Calculated properties

amorphous In-Ga-Zn oxide (In:Ga:Zn = 3:1:1), O atom (bonded to 4 In; 2.67 Å from the defect) at an O vacancy holding one H (charge +1; as H on metal; the missing O was bonded to 1 In and 3 Zn; nearest metals In at 2.0 Å, Zn at 2.1 Å, Zn at 2.2 Å, Zn at 2.7 Å and Zn at 3.2 Å) by LAK on r²SCAN geometries (remark: such values missed their lab check; a learned potential made the glass) => C_Q(¹⁷O) 2.86 MHz
CH$_3$CHCH$_2$/Rh(211) adsorption system by optB88-vdW//rev-vdW-DF2 (remark: the same calculation in rev-vdW-DF2 missed its lab check on binding energies) => G$_{ads}$ (harmonic), 10 Pa, 200 °C -0.38 eV, G$_{ads}$ (harmonic), 10 Pa, 300 °C -0.12 eV, G$_{ads}$ (harmonic), 10 Pa, 400 °C 0.14 eV
tungstenite (WS$_2$) (P6$_3$/mmc), Pb-for-W substitution (PbW) by DD-RSH-CAM => nearest-neighbour Pb–S distance, charge state 0 2.57 Å, magnitude of the Pb displacement from its lattice site for defect charge 0 0.07 Å, nearest-neighbour Pb–S distance, charge state -2 2.56 Å, magnitude of the Pb displacement from its lattice site for defect charge -2 0.12 Å
hydroxylated α-quartz SiO$_2$(0001) with 9.7 geminal silanols per nm², after adsorption of 4.2 HCl per nm², 1.44 nm² cell by r²SCAN+rVV10 => average Bader atomic charge before the modification, for lifted surface O bonded to 2 of the added H -1.47 e, mean Bader charge after the modification, lifted surface O bonded to 2 H of the added atoms -1.21 e
(110) surface of ZnF$_2$, reaction Zn* + 2 F* + 2 Si(CH3)3(OCH3)(g) → Zn vacancy + Zn(OCH3)2(g) + 2 SiF(CH3)3(g) at a top Zn atom (originally bonded to 5 F), 1.65 nm² cell by rev-vdW-DF2//r²SCAN+rVV10 (remark: r2SCAN+rVV10 missed its lab check on which materials etch) => overall ΔE per removed atom 2.80 eV
Ta self-diffusion in bulk bcc Ta by DFT-PBEsol (remark: the same calculation in r2SCAN missed its lab check) => total activation energy for diffusion 3.84 eV
amorphous Si3N4 with 4.3 NH2 and 4.3 NH per nm², reaction N-H* + MoCl5 → N-MoCl4* + HCl at a full inhibitor layer of acetylacetone (enol) (bound by Hacac + NH2* → C5H7O2* + NH3; 3.4 per nm²), less one molecule per cell,, 1.16 nm² cell by r²SCAN+rVV10 (remark: not checked against measurements; from a constrained structure, not a true saddle; its edge-sharing tetrahedra may be unusually reactive; one patch of a glass that a learned potential made; the slab has a lower form; the true top may be higher) => energy of the transition state with respect to the separated reactants 0.11 eV, activation barrier from the adsorbed state 1.62 eV, TS energy on the inhibited surface relative to that on the uninhibited surface, each at its best site 1.10 eV
CoSi$_2$ (Fm$\bar{3}$m), free-standing [110] nanowire (d = 0.62 nm), 9 atoms per repeat, as Co3Si6 by PBEsol on rescaled r²SCAN geometries (remark: functionals differ widely on its moments) => electronic density of states at the Fermi energy, N(E$_F$) 1.01 states/(eV atom)